Calculated properties

[DFT-HSE06] diamond cubic Si (Fd-3m), Pd on Si's site, charge +1, spin 1/2, about C3v symmetry, nucleus: Si with 4 Si at 2.34 to 2.35 Å, 2.34 Å from the atom with the most spin, mean of 3 alike (remark: the isotropic part lacks core polarization): isotropic ²⁹Si hyperfine coupling a = 4.08 MHz, axial ²⁹Si hyperfine coupling b (A∥ = a + 2b) = -1.63 MHz